Calculated properties

Calculations on Al₄ZnAg₃Ba₂ [P4̄m2, No. 115] with DFT (r2SCAN) yield an average Bader volume of Ba of 26.6 Å³, an average Bader volume of Ag of 29.6 Å³, an average Bader volume of Zn of 22.9 Å³ and an average Bader volume of Al of 17.4 Å³.
Calculations on CeBr₂F [R3m, No. 160] with r2SCAN+rVV10 yield an average Bader volume of Ce of 18.6 Å³, an average Bader volume of Br of 36.9 Å³ and an average Bader volume of F of 11.8 Å³.
With r2SCAN+rVV10, we obtain for NbClF₈ [Pcca, No. 54] an average Bader volume of Nb of 8.6 Å³, an average Bader volume of Cl of 13.7 Å³ and an average Bader volume of F of 15.1 Å³.
Calculations on AlMg₂LiS₄ [Pmn2₁, No. 31] with DFT (r2SCAN) yield an average Bader volume of Li of 3.7 Å³, an average Bader volume of Mg of 6.3 Å³, an average Bader volume of Al of 5.2 Å³ and an average Bader volume of S of 37.3 Å³.
Calculations on VCa₄F₁₀ [C2/m, No. 12] with r2SCAN+U yield an average Bader volume of Ca of 11.3 Å³, an average Bader volume of V of 10.8 Å³ and an average Bader volume of F of 14.0 Å³.
Calculations on K2Co3S4 [Fmmm] with DFT (r2SCAN) yield an average Bader volume of K of 20.8 Å³, an average Bader volume of Co of 13.4 Å³ and an average Bader volume of S of 25.7 Å³.
Calculations on Au₅Sr₂Ge₃ [Ibam, No. 72] with DFT (r2SCAN) yield an average Bader volume of Sr of 18.9 Å³, an average Bader volume of Au of 24.9 Å³ and an average Bader volume of Ge of 18.6 Å³.
With r2SCAN+rVV10, we obtain for VCuCaTe₃ [P2₁/m, No. 11] an average Bader volume of Ca of 14.7 Å³, an average Bader volume of Cu of 14.4 Å³, an average Bader volume of V of 12.3 Å³ and an average Bader volume of Te of 36.4 Å³.
Calculations on SnCu₄Sr₂Ge₃ [P4̄m2, No. 115] with DFT (r2SCAN) yield an average Bader volume of Sr of 18.2 Å³, an average Bader volume of Cu of 16.5 Å³, an average Bader volume of Sn of 23.8 Å³ and an average Bader volume of Ge of 22.1 Å³.
With DFT (r2SCAN), we obtain for CuCs₂F₅ [P4/mmm, No. 123] an average Bader volume of Cs of 33.7 Å³, an average Bader volume of Cu of 7.1 Å³ and an average Bader volume of F of 14.9 Å³.
Calculations on C6H26As2Mn3N8S6 [P-1] with r2SCAN+rVV10 yield an average Bader volume of Mn of 11.3 Å³, an average Bader volume of C of 7.5 Å³, an average Bader volume of As of 24.4 Å³, an average Bader volume of N of 12.3 Å³, an average Bader volume of H of 5.1 Å³ and an average Bader volume of S of 29.6 Å³.
Calculations on PdTiAs [P6̄2m, No. 189] with DFT (r2SCAN) yield an average Bader volume of Ti of 11.1 Å³, an average Bader volume of Pd of 17.4 Å³ and an average Bader volume of As of 18.9 Å³.
With DFT (r2SCAN), we obtain for LaAg3Ga2 [Cmmm] an average Bader volume of La of 23.2 Å³, an average Bader volume of Ag of 20.0 Å³ and an average Bader volume of Ga of 18.7 Å³.
With DFT (r2SCAN), we obtain for In₃Zr₅Sc [P6₃/mcm, No. 193] an average Bader volume of Sc of 14.2 Å³, an average Bader volume of Zr of 19.7 Å³ and an average Bader volume of In of 29.9 Å³.
Calculations on C₂₂H₂₂CuN₈O₄ [P1̄, No. 2] with r2SCAN+rVV10 yield an average Bader volume of Cu of 11.3 Å³, an average Bader volume of C of 9.1 Å³, an average Bader volume of O of 13.7 Å³, an average Bader volume of N of 13.8 Å³ and an average Bader volume of H of 6.3 Å³.
Calculations on Ba2Cu2In [Cmmm] with DFT (r2SCAN) yield an average Bader volume of Ba of 29.2 Å³, an average Bader volume of Cu of 24.2 Å³ and an average Bader volume of In of 42.0 Å³.
Calculations on C₁₆H₂₁NO₂ [P2₁, No. 4] with r2SCAN+rVV10 yield an average Bader volume of C of 9.0 Å³, an average Bader volume of H of 6.8 Å³, an average Bader volume of O of 15.9 Å³ and an average Bader volume of N of 10.4 Å³.
Calculations on Na2ZnGeO4 [Pc] with DFT (r2SCAN) yield an average Bader volume of Na of 8.8 Å³, an average Bader volume of Zn of 11.3 Å³, an average Bader volume of Ge of 8.2 Å³ and an average Bader volume of O of 17.2 Å³.
Calculations on Ba2GeS3F2 [Pnma] with DFT (r2SCAN) yield an average Bader volume of Ba of 24.5 Å³, an average Bader volume of Ge of 13.2 Å³, an average Bader volume of S of 30.8 Å³ and an average Bader volume of F of 14.9 Å³.
With DFT (r2SCAN), we obtain for CoMn₂Si [I4/mmm, No. 139] an average Bader volume of Mn of 10.8 Å³, an average Bader volume of Co of 11.3 Å³ and an average Bader volume of Si of 12.8 Å³.
Calculations on RbKPtP2 [Cmcm] with r2SCAN+rVV10 yield an average Bader volume of Rb of 29.4 Å³, an average Bader volume of K of 22.7 Å³, an average Bader volume of Pt of 23.8 Å³ and an average Bader volume of P of 30.4 Å³.
With DFT (r2SCAN), we obtain for ScZrNi [Pnma] an average Bader volume of Sc of 12.6 Å³, an average Bader volume of Zr of 17.5 Å³ and an average Bader volume of Ni of 26.4 Å³.
Calculations on W₄V₃Nb [P4/mmm, No. 123] with DFT (r2SCAN) yield an average Bader volume of Nb of 13.7 Å³, an average Bader volume of V of 10.3 Å³ and an average Bader volume of W of 18.9 Å³.
With DFT (r2SCAN), we obtain for Al₂Ga₉Sr₃ [Immm, No. 71] an average Bader volume of Sr of 18.6 Å³, an average Bader volume of Ga of 22.6 Å³ and an average Bader volume of Al of 17.6 Å³.
Calculations on Hf3Ru2Pt [P4/mmm] with DFT (r2SCAN) yield an average Bader volume of Hf of 12.9 Å³, an average Bader volume of Ru of 21.1 Å³ and an average Bader volume of Pt of 22.9 Å³.
With r2SCAN+U, we obtain for Mn₂Ca₂Si₃O₁₂ [I4₁/acd, No. 142] an average Bader volume of Ca of 10.7 Å³, an average Bader volume of Mn of 6.7 Å³, an average Bader volume of Si of 2.9 Å³ and an average Bader volume of O of 13.5 Å³.
Calculations on Sc2AgAl9 [P4/mmm] with DFT (r2SCAN) yield an average Bader volume of Sc of 11.6 Å³, an average Bader volume of Ag of 21.4 Å³ and an average Bader volume of Al of 17.6 Å³.
With DFT (r2SCAN), we obtain for WSrBa₂O₆ [C2/m, No. 12] an average Bader volume of Ba of 23.8 Å³, an average Bader volume of Sr of 15.5 Å³, an average Bader volume of W of 8.5 Å³ and an average Bader volume of O of 14.5 Å³.
With DFT (r2SCAN), we obtain for Al₄Ag₅ [I4/mmm, No. 139] an average Bader volume of Ag of 19.5 Å³ and an average Bader volume of Al of 12.5 Å³.
With r2SCAN+U, we obtain for FeTl₂F₆ [P1̄, No. 2] an average Bader volume of Tl of 22.9 Å³, an average Bader volume of Fe of 7.3 Å³ and an average Bader volume of F of 14.6 Å³.
Calculations on RbAg3ZrS4 [P-43m] with r2SCAN+rVV10 yield an average Bader volume of Rb of 30.0 Å³, an average Bader volume of Ag of 25.7 Å³, an average Bader volume of Zr of 13.7 Å³ and an average Bader volume of S of 31.8 Å³.
With DFT (r2SCAN), we obtain for Pt₈Ca₂Si [Amm2, No. 38] an average Bader volume of Ca of 13.0 Å³, an average Bader volume of Pt of 20.7 Å³ and an average Bader volume of Si of 8.3 Å³.